DFT results

When MoScBa₂O₆ (No. 139) is calculated with r2SCAN+U, the E_f is -3.12 eV/atom.

When Co₄MnTa (No. 216) is calculated with r2SCAN meta-GGA, the mean Ta Bader volume is 14.2 Å^3, the mean Mn Bader volume is 11.7 Å^3 and the mean Co Bader volume is 12.0 Å^3.

When GaInCoLa₂ (No. 123) is calculated with r2SCAN meta-GGA, the La 5d orbital occupancy per atom is 2.2, the barycentre of the filled part of the La 5d band referenced to the Fermi energy is -2.19 eV, the La 4f orbital occupancy per atom is 0.2, the barycentre of the filled part of the La 4f band referenced to the Fermi energy is -1.40 eV, the Co 3d orbital occupancy per atom is 8.0 and the barycentre of the filled part of the Co 3d band referenced to the Fermi energy is -2.00 eV.

We ran r2SCAN meta-GGA on Al₃ZnY₄ (No. 123) and found that its partial DOS of Y 4d states at EF per eV and Y atom is 0.60, its partial DOS of Zn 3d states at EF per eV and Zn atom is 0.015 and its partial DOS of Al 3p states at EF per eV and Al atom is 0.19.

When In₂Ni₉V (No. 123) is calculated with r2SCAN meta-GGA, the bulk modulus is 193 GPa.

When AuPdNiTi (No. 119) is calculated with r2SCAN meta-GGA, the Au 5d orbital occupancy per atom is 9.6 and the barycentre of the filled part of the Au 5d band referenced to the Fermi energy is -5.44 eV.

When C10H15ClN4O2S (P-1) is calculated with r2SCAN+rVV10, the elastic tensor component C24 is -2.0 GPa, the elastic tensor component C25 is -0.8 GPa, the elastic tensor component C26 is 2.9 GPa, the elastic tensor component C34 is 3.4 GPa, the elastic tensor component C35 is -6.7 GPa and the elastic tensor component C36 is -0.5 GPa.

We ran r2SCAN meta-GGA on La3AgAu2 (P4/mmm) and found that its bulk modulus is 65 GPa.